Computed values

With PBEsol on HSE06 geometries, we obtain for Au_Si in beta-silicon nitride (P63/m) (charge +1, spin 1, about C1 symmetry, nucleus: N with 2 Si at 1.76 to 1.77 Å and 1 Au at 1.94 Å, with the most spin) an isotropic ¹⁴N hfcc of 11.4 MHz, a dipolar hyperfine coupling T of ¹⁴N (A∥ = A_iso + 2T) of 9.10 MHz and a net unpaired spin inside the atomic Voronoi polyhedron of 0.399 electrons.
With r²SCAN on HSE06 geometries, we obtain for C_i in wurtzite aluminum nitride (P63mc) (charge 0, spin 1, about Cs symmetry, nucleus: N with 1 C at 1.31 Å and 2 Al at 1.81 to 1.86 Å, 1.31 Å from the atom with the most spin) (remark: the ground state is unsure; in a test radical the isotropic part was over 25% off the all-electron value) an isotropic ¹⁴N hfcc of 16.6 MHz and a dipolar hyperfine coupling T of ¹⁴N (A∥ = A_iso + 2T) of 9.24 MHz.
With HSE06, we obtain for Ga_N in wurtzite gallium nitride (P63mc) (charge +2, spin 1, about C3v symmetry, nucleus: N with 4 Ga at 1.92 to 1.95 Å, 6.41 Å from the atom with the most spin, mean of 6 alike) an isotropic ¹⁴N hfcc of 0.84 MHz, a dipolar hyperfine coupling T of ¹⁴N (A∥ = A_iso + 2T) of 0.23 MHz, a net unpaired spin inside the atomic Voronoi polyhedron of 0.008 electrons, a local s-channel spin population (PAW-sphere projection) of 0.001 electrons and a site-projected net spin of p character (PAW sphere) of 0.006 electrons.
With r²SCAN on HSE06 geometries, we obtain for P on Si's site next to interstitial H in Si2N2O (Cmc21) (charge +1, spin 1/2, about C1 symmetry, nucleus: N with 3 Si at 1.72 to 1.73 Å, 2.52 Å from the atom with the most spin) (remark: this charge is never the stable one; in a test radical the isotropic part was over 25% off the all-electron value) an isotropic ¹⁴N hfcc of 7.36 MHz and a dipolar hyperfine coupling T of ¹⁴N (A∥ = A_iso + 2T) of 2.41 MHz.